DFT results

| Crystal | Functional | Nearest surface Ru distance from adsorbate C [Å] | Nearest surface Ru distance from adsorbate N [Å] | r(C–H) within the adsorbate [Å] | Length of the longest C-C bond within the adsorbed species [Å] | r(C–N) within the adsorbate [Å] |
|---|---|---|---|---|---|---|
| CH3C(CH)(CH3)NH2 adsorbed on Ru(0001) | rev-vdW-DF2 | 2.07 | 2.22 | 1.16 | 1.54 | 1.52 |